Computed values

titanium cluster (n = 4) on a bare NiAl(110) substrate, most favorable lying-down configuration by r2SCAN+rVV10 → minimum Ti-Ti interatomic distance in the cluster 2.45 Å, distance to the nearest surface Ni atom 2.34 Å, total Hirshfeld spin moment of the cluster 1.2 Bohr magnetons, E_adh, frozen free-cluster reference (positive = bound) 11.37 eV